First-principles data

monoclinic double perovskite Sr2CaMoO6 by Meep, on r2SCAN with the gap of HSE06 → flat-lens zone efficiency η under 532 nm illumination 38.2 %
Sr2La2O5 (Cmcm) by Meep, on r2SCAN+rVV10 with the gap of HSE06 → flat-lens zone efficiency η under 532 nm illumination 23.7 %
γ-TeO2 by Meep, on r2SCAN with the gap of HSE06 → flat-lens zone efficiency η under 532 nm illumination 33.6 %
beta-GeS2 (P21/c) by Meep, on r2SCAN+rVV10 with the gap of HSE06 → flat-lens zone efficiency η under 532 nm illumination 48 %